Calculated properties

We ran HSE06@PBE on a thin (11-20)-oriented layer of GaP (t ≈ 8 Å, outermost P atoms replaced with Sb) and found that its computed band gap is 1.83 eV. When neutral Cd on the Sn site in CdZn3Sn2O8 (Imm2) (cell size N_atoms = 28) is calculated with PBEsol, the mean outward shift of the defect site's first shell of neighbours is 0.133 Å and the largest shift of a host atom is 0.189 Å.